Calculated properties

Mg8NiIr2 (space group C2/m, #12) was studied in r²SCAN, where its Vzz(Ir) equals 4.99 ×10²¹ V/m² and its EFG asymmetry parameter η at the Ir site equals 0.87.

AuBrF2 (space group Pnna) was studied in r²SCAN+rVV10, where its Vzz(Au) equals -8.49 ×10²¹ V/m², its EFG asymmetry parameter η at the Au site equals 0.07, its magnitude of e²qQ/h at the Au site equals 112 MHz and its max. NQR freq. (Au) equals 56.2 MHz.

Within r²SCAN+rVV10, Ca3AuSn3Bi2 (space group P-62m) is found to have a Vzz(Au) of -6.16 ×10²¹ V/m² and an EFG asymmetry parameter η at the Au site of 0.00.

Within r²SCAN+rVV10, C3H8Cl5N2NaO2Os (space group P-1, #2) is found to have a Vzz(Os) of 42.4 ×10²¹ V/m² and an EFG asymmetry parameter η at the Os site of 0.33.

YIr2Al2 (space group I4/mmm) was studied in r²SCAN, where its Vzz(Ir) equals -26.1 ×10²¹ V/m², its EFG asymmetry parameter η at the Ir site equals 0.00, its magnitude of e²qQ/h at the Ir site equals 515 MHz and its max. NQR freq. (Ir) equals 258 MHz.

Within r²SCAN, Fe2IrPd (space group P4/mmm, #123) is found to have a Vzz(Ir) of 4.46 ×10²¹ V/m², an EFG asymmetry parameter η at the Ir site of 0.00, a magnitude of e²qQ/h at the Ir site of 88.0 MHz and a max. NQR freq. (Ir) of 44.0 MHz.

Rb6Au2O (space group P21/c) was studied in r²SCAN, where its Vzz(Au) equals 4.80 ×10²¹ V/m², its EFG asymmetry parameter η at the Au site equals 0.14, its magnitude of e²qQ/h at the Au site equals 63.5 MHz, its max. NQR freq. (Au) equals 31.9 MHz and its EFG asymmetry parameter η at the O site equals 0.35.

Within r²SCAN+rVV10, Sr6PtBi2 (space group P-62m) is found to have a Vzz(Pt) of 15.1 ×10²¹ V/m², an EFG asymmetry parameter η at the Pt site of 0.00, a Vzz(Bi) of -1.98 ×10²¹ V/m², a magnitude of e²qQ/h at the Bi site of 20.3 MHz and a max. NQR freq. (Bi) of 3.38 MHz.